DFT results

Within r²SCAN on HSE06 geometries, interstitial N in wurtzite ZnO in P63mc (charge +1, spin 1, about Cs symmetry, nucleus: Zn with 4 O at 1.91 to 2.11 Å, 2.81 Å from the atom with the most spin) is found to have a ⁶⁷Zn quadrupolar coupling constant C_Q of 44.1 MHz and a N↑ − N↓ in the atom's Voronoi cell of 0.014 electrons.

Fe_Ga in monoclinic IGZO in #10 (Ga and Zn ordered in rows, charge 0, spin 5/2, about Cs symmetry, nucleus: Zn with 4 O at 1.97 to 2.00 Å, 3.32 Å from the atom with the most spin, mean of 2 alike) was studied in PBEsol on HSE06 geometries, where its ⁶⁷Zn quadrupolar coupling constant C_Q equals -5.62 MHz and its N↑ − N↓ in the atom's Voronoi cell equals 0.013 electrons.